DFT results

Calculations on an isolated pair of neutral He and Ta atoms (lowest electronic state found, head-on collision, by centre-of-mass energy) with scalar-relativistic CCSD(T) (remark: not checked against measurements; lacks spin-orbit coupling, which matters here) yield a distance of closest approach at 1 eV of 1.700 Å, a distance of closest approach at 3 eV of 1.427 Å, a distance of closest approach at 10 eV of 1.166 Å, a distance of closest approach at 30 eV of 0.922 Å and a distance of closest approach at 100 eV of 0.664 Å.